Computed values

HfPd₃ (R3̄m), on the lattice of HfNi3 / LDA / theoretical Eg: 0.00 eV
InAlSe₃ (R32) / MACE-MPA-0 (machine-learned potential) / cell volume per atom: 23.6 Å³ per atom
LiAgCO₃ (Pm) / MACE-MPA-0 (machine-learned potential) (remark: without LO-TO splitting) / highest Γ-point phonon frequency: 1493 cm^-1
HfNi₄Sn (F4̄3m) / WC / mean density of states in a window of roughly ±0.2 eV centred on EF: 0.833 states/eV per atom
spinel magnesium indium oxide (Fd3̄m) / PET-OMat-S (machine-learned potential) / lowest optical phonon frequency at Γ (imaginary shown as negative): 80.93 cm^-1
AuBiSe₂ (P3m1), at 4 GPa / GGA-PBEsol / cell volume per atom: 25.5 Å³ per atom
ScGa₂In₃N₆ (C2/m), +2% uniaxial strain along [001] / r²SCAN / length of lattice vector a: 5.519 Å / b-axis lattice constant: 9.495 Å / cell length c: 5.628 Å / mass density: 7.350 g/cm³ / mean nearest-neighbour distance: 2.197 Å / shortest bond length from Ga to its first coordination sphere: 2.160 Å
Cr₃P (I4̄), +1.5% biaxial strain in the (001) plane, other dimensions held / LDA (remark: doubtful: the average over energy may be far from the value at the Fermi level itself, and can even change the other way) / mean density of states in a window of roughly ±0.4 eV centred on EF: 1.052 states/eV per atom